Computed values

Crystal	Symmetry	Case	Method	Remark	Result
cubic gallium monophosphide	-	vacant phosphorus site neighboring an interstitial hydrogen atom (Va_P–Hᵢ), charge -1, spin 1/2, about Cs symmetry	DFT-HSE06	-	net spin on all the Ga atoms 0.57 electrons; net spin on all the H atoms 0.09 electrons; net spin on all the P atoms 0.34 electrons
β-Ga2O3	C2/m	Zr on Ga's site next to interstitial O, charge 0, spin 1/2, on the Ga site with 6 O at a mean 2.00 Å, about C1 symmetry	PBEsol on HSE06 geometries	this charge is never the stable one	net spin on all the Ga atoms -0.01 electrons; net spin on all the O atoms 1.02 electrons; net spin on all the Zr atoms -0.01 electrons
wurtzite GaN	P63mc	Mn on Ga's site next to interstitial Li, charge +1, spin 2, about C1 symmetry	DD-PBE0 on HSE06 geometries	-	net spin on all the Ga atoms 0.11 electrons; net spin on all the Li atoms 0.02 electrons; net spin on all the Mn atoms 3.74 electrons; net spin on all the N atoms 0.13 electrons
HfZrO4	Pc	Ga on Hf's site next to N on O's site, polar orthorhombic phase, Hf and Zr in alternate (001) planes, charge -1, spin 1/2, on the O site with 2 Hf and 1 Zr at a mean 2.11 Å, about C1 symmetry	PBEsol on HSE06 geometries	this charge is never the stable one	net spin on all the Ga atoms -0.01 electrons; net spin on all the Hf atoms 0.00 electrons; net spin on all the N atoms 0.80 electrons; net spin on all the O atoms 0.21 electrons; net spin on all the Zr atoms -0.01 electrons